formula; theory; remark; Br-Si distance in the transition state (breaking bond) [Å]; net Bader charge on the adsorbate in the transition state [e]; zero-point correction to the forward barrier [eV]
the reaction SiBr2I* → SiBrI* + Br* on Si-terminated tetragonal MoSi2(112); rev-vdW-DF2; the saddle has no imaginary mode on a rigid slab; 2.75; -0.56; -0.02